Within DFT-LDA, B2 TiRu (space group Pm-3m) (-4.5% uniaxial strain along [111]) (remark: without LO-TO splitting) is found to have an ω_max(Γ) of 272 cm^-1.
Within PET-OMat-S (machine-learned potential), Y₂BiO₂ (space group I4/mmm, #139) ([100] axis strained by +4.5%, remaining dimensions unchanged) (remark: without LO-TO splitting) is found to have an ω_max(Γ) of 496 cm^-1.
Ga₅P₂As₂Sb (space group R3m, #160) ((10-10)-plane biaxial strain: +1%) was studied in r²SCAN (remark: without LO-TO splitting), where its ω_max(Γ) equals 360 cm^-1.
Within DFT-LDA, K₂SeI₄ (space group I4/mmm, #139) (remark: without LO-TO splitting) is found to have an ω_max(Γ) of 160 cm^-1.
Within r²SCAN, Cd₂Br₃Cl₃ (space group C2, #5) (under 1 GPa pressure) (remark: without LO-TO splitting) is found to have an ω_max(Γ) of 263 cm^-1.
Within r²SCAN, Ga₂AlBSb₄ (space group P-42m, #111) (remark: without LO-TO splitting) is found to have an ω_max(Γ) of 474 cm^-1.
Within r²SCAN, RuAgZn2 (space group P4/mmm) (remark: without LO-TO splitting) is found to have an ω_max(Γ) of 233 cm^-1.
Within DFT-LDA, CdSn2As2 (space group R-3m) (+3% shear strain between [11-20] and [1-100]) (remark: without LO-TO splitting) is found to have an ω_max(Γ) of 180 cm^-1.
In₄TeSe₂S (space group Cm, #8) (-4.5% equibiaxial strain in (100), other strain components zero) was studied in HSE06+D3(BJ) (remark: without LO-TO splitting), where its ω_max(Γ) equals 311 cm^-1.
Within r²SCAN+D3(BJ), PtSe2 (space group R-3m) (at 1 GPa) (remark: without LO-TO splitting) is found to have an ω_max(Γ) of 232 cm^-1.
Within GGA-PBEsol, LaSc5Al4 (space group P4/mmm) (remark: without LO-TO splitting) is found to have an ω_max(Γ) of 290 cm^-1.
Be3Zn5S7Se (space group P3m1) was studied in PET-MAD-S 1.6 (machine-learned potential) (remark: without LO-TO splitting), where its ω_max(Γ) equals 648 cm^-1.
Within rVV10, HfTiTe₄ (space group P2/m, #10) (under 1.5 GPa pressure) (remark: without LO-TO splitting) is found to have an ω_max(Γ) of 234 cm^-1.
Al₂Se₅ (space group C2/m, #12) (-3% [010] uniaxial strain) was studied in rVV10 (remark: without LO-TO splitting), where its ω_max(Γ) equals 432 cm^-1.
YZrSnC (space group P-3m1, #164) was studied in HSEsol (remark: without LO-TO splitting), where its ω_max(Γ) equals 535 cm^-1.
Within HISS, MgHgZn₂Te₄ (space group P-4m2, #115) (remark: without LO-TO splitting) is found to have an ω_max(Γ) of 289 cm^-1.
HgZnTe₂ (space group I-42d, #122) (under 4.5 GPa pressure) was studied in PET-OMAD-S (machine-learned potential) (remark: without LO-TO splitting), where its ω_max(Γ) equals 218 cm^-1.
Fe₇Pt (space group Im-3m, #229) (lattice fixed to that of Fe₇Ni) was studied in SevenNet-0 (machine-learned potential) (remark: without LO-TO splitting), where its ω_max(Γ) equals 278 cm^-1.
Within r²SCAN, MgCd₃S₂Se₂ (space group R3m, #160) (remark: without LO-TO splitting) is found to have an ω_max(Γ) of 320 cm^-1.
GaAl2P2Sb (space group I-4m2) (at 1 GPa) was studied in GGA-PBEsol (remark: without LO-TO splitting), where its ω_max(Γ) equals 418 cm^-1.
Within r²SCAN, SrTiSb (space group I4/mmm) (+1% biaxial strain in the (110) plane) (remark: without LO-TO splitting) is found to have an ω_max(Γ) of 217 cm^-1.
Sc4AsP2Te (space group Cmmm) was studied in MACE-MPA-0 (machine-learned potential) (remark: without LO-TO splitting), where its ω_max(Γ) equals 273 cm^-1.
Within GGA-PBEsol, ScTe (space group P6₃/mmc, #194) (+1.6% equibiaxial strain in (0001), other strain components zero) (remark: without LO-TO splitting) is found to have an ω_max(Γ) of 218 cm^-1.
Within rVV10, NOClF₄ (space group I4cm, #108) (under 3 GPa pressure) (remark: without LO-TO splitting) is found to have an ω_max(Γ) of 2153 cm^-1.